Calculated properties

Q: What does PBEsol give for ZrTa2C (Cmmm) (+2% biaxial strain in the (001) plane, other dimensions held)?
A: The softest optical mode frequency at q = 0 (negative if unstable) is 110.5 cm^-1.

Task: estimate the HSE06 result for TiTaMoAl (F-43m).
Answer: formation energy from the elements -0.31 eV per atom

Q: What does r2SCAN give for cadmium tin telluride (Cd3SnTe4) (#121) (remark: without LO-TO splitting)?
A: The highest Γ-point phonon frequency is 141 cm^-1.

Q: What does r2SCAN give for Rb2NaRhI5Br (#8)?
A: The ρ is 4.136 g/cm^3, the mean distance to the closest neighbouring atom is 2.868 Å, the cell parameter a is 13.72 Å, the unit cell dimension b is 7.974 Å, the lattice parameter c is 7.454 Å and the cell angle beta (conventional cell) is 95.15 deg.

Task: estimate the r2SCAN result for LaYIr2Al intermetallic (#5).
Answer: volume per atom 21.2 Å3/atom

Q: What does AK13 give for SrCa3Te2S2 (Cmmm) (+1.5% biaxial strain in the (001) plane)?
A: The mean high-frequency relative permittivity is 4.572 and the zero-frequency electronic refractive index (directional average) is 2.138.

Task: estimate the r2SCAN result for ScAl2N3 (Immm).
Answer: softest optical mode frequency at q = 0 (negative if unstable) 206.3 cm^-1, mean phonon thermal conductivity κph at a temperature of 300 K 14.60 W/mK and orientation-averaged phonon thermal conductivity at room temperature for isotopically pure material 14.60 W/mK

Q: What does PET-OMat-S (machine-learned potential) give for indium aluminum antimonide (In4AlSb5) (#82)?
A: The formation energy from the elements is -0.12 eV per atom.

Task: estimate the WC result for B20 CoSi (#198).
Answer: volume per atom 10.7 Å3/atom

Task: estimate the r2SCAN result for LuCuNO (P4/mmm).
Answer: near-Fermi-level density of states (DOS, window half-width ≈ 0.2 eV) 0.472 states/eV per atom and Fermi velocity averaged over the Fermi surface 3.654 10⁵ m/s

Task: estimate the BEEF-vdW result for AgHg2GaTe4 (I-42m) (-2.4% biaxial strain in the (001) plane).
Answer: softest optical mode frequency at q = 0 (negative if unstable) 14.98 cm^-1

Task: estimate the r2SCAN result for sodium lithium sulfide (NaLi3S2) (#115).
Answer: volume per atom 17.4 Å3/atom